the conversion of Si(CH3)(NH2)2(NHSiH3) and H2O2 to Si(CH3)(NH2)2(OOH) and SiH3(NH2) in an aqueous medium (undissociated molecules at 1 mol/L in pure water, no explicit solvent) was studied in LC-ωPBE-D3(BJ)/SMD//B3LYP-D4 (remark: checked against only a few measurements), where its G(products) − G(reactants) at 25 °C equals -22.3 kJ/mol.
Within r2SCAN-D4/SMD//B3LYP-D4, the aqueous reaction S(O)2(OH)(OOH) + SiH(OH)3 → H2SO4 + Si(OH)4 (undissociated molecules at 1 mol/L in pure water, no explicit solvent) (remark: checked against only a few measurements) is found to have a G(products) − G(reactants) at 25 °C of -459.3 kJ/mol.
the solution reaction H2O + Si(OH)3(OSc(OH)2(H2O)) → Si(OH)4 + Sc(OH)3(H2O) (solvent: water) (undissociated molecules at 1 mol/L in pure water, no explicit solvent) was studied in DLPNO-CCSD(T)/CBS//B3LYP-D4 plus ωB97M-V/SMD solvation (remark: checked against only a few measurements), where its G(products) − G(reactants) at 25 °C equals 21.9 kJ/mol.
the conversion of HF and SiH(OH)(GeH3)2 to SiHF(GeH3)2 and H2O in an aqueous medium (undissociated molecules at 1 mol/L in pure water, no explicit solvent) was studied in LC-ωPBE-D3(BJ)/SMD//B3LYP-D4 (remark: checked against only a few measurements; the continuum hydrates HF too weakly), where its G(products) − G(reactants) at 25 °C equals -31.3 kJ/mol.
the conversion of H2O2 and AlCl2(AsH2)(H2O) to H2O and AlCl2(OAsH2)(H2O) in an aqueous medium (undissociated molecules at 1 mol/L in pure water, no explicit solvent) was studied in r2SCAN-D4/SMD//B3LYP-D4 (remark: checked against only a few measurements), where its G(products) − G(reactants) at 25 °C equals -384.5 kJ/mol.
Within r2SCAN-D4/SMD//B3LYP-D4, the conversion of H2O2 and Si(OH)3(OBF2) to BF2(OOH) and Si(OH)4 in an aqueous medium (undissociated molecules at 1 mol/L in pure water, no explicit solvent) (remark: checked against only a few measurements) is found to have a G(products) − G(reactants) at 25 °C of 9.9 kJ/mol.
the aqueous reaction NH2OH + H16Si10 (SMILES [SiH2]1[SiH]2[SiH2][SiH]3[SiH2][SiH]1[SiH2][SiH]([SiH2]2)[SiH2]3) → H19NOSi10 (SMILES NO[SiH]1[SiH2][SiH]2[SiH2][SiH]([SiH3])[SiH2][SiH]([SiH2]1)[SiH2]2) (undissociated molecules at 1 mol/L in pure water, no explicit solvent) was studied in r2SCAN-D4/SMD//B3LYP-D4 (remark: checked against only a few measurements), where its G(products) − G(reactants) at 25 °C equals -9.4 kJ/mol.
the solution reaction HCl + W(O)2(OH)(NHW(O)2(OH)) → W(O)2(OH)(NH2) + W(O)2Cl(OH) (solvent: water) (undissociated molecules at 1 mol/L in pure water, no explicit solvent) was studied in PBE0-D3(BJ)/SMD//B3LYP-D4 (remark: checked against only a few measurements), where its G(products) − G(reactants) at 25 °C equals -57.9 kJ/mol.
the aqueous reaction SiF3(Ge(SiH3)3) + H2O → SiF3(OH) + GeH(SiH3)3 (undissociated molecules at 1 mol/L in pure water, no explicit solvent) was studied in r2SCAN-D4/SMD//B3LYP-D4 (remark: checked against only a few measurements), where its G(products) − G(reactants) at 25 °C equals -94.8 kJ/mol.
the aqueous reaction HF + H12Si6 (SMILES [SiH2]1[SiH2][SiH2][SiH2][SiH2][SiH2]1) → SiH2F(SiH2SiH2SiH2SiH2SiH3) (undissociated molecules at 1 mol/L in pure water, no explicit solvent) was studied in DLPNO-CCSD(T)/CBS//B3LYP-D4 plus ωB97M-V/SMD solvation (remark: checked against only a few measurements; the continuum hydrates HF too weakly), where its G(products) − G(reactants) at 25 °C equals -62.8 kJ/mol.
Within r2SCAN-D4/SMD//B3LYP-D4, the aqueous reaction H2O + H16GeO2Si9 (SMILES [OH][Ge]1([OH])[SiH]2[SiH2][SiH]3[SiH2][SiH]([SiH2]2)[SiH2][SiH]1[SiH2]3) → H18GeO3Si9 (SMILES [OH][Ge]([OH])([OH])[SiH]1[SiH2][SiH]2[SiH2][SiH2][SiH2][SiH]([SiH2]2)[SiH2]1) (undissociated molecules at 1 mol/L in pure water, no explicit solvent) (remark: checked against only a few measurements) is found to have a G(products) − G(reactants) at 25 °C of 5.4 kJ/mol.
the aqueous reaction HF + Si(OH)3(SiF3) → SiHF3 + SiF(OH)3 (undissociated molecules at 1 mol/L in pure water, no explicit solvent) was studied in LC-ωPBE-D3(BJ)/SMD//B3LYP-D4 (remark: checked against only a few measurements; the continuum hydrates HF too weakly), where its G(products) − G(reactants) at 25 °C equals -158.1 kJ/mol.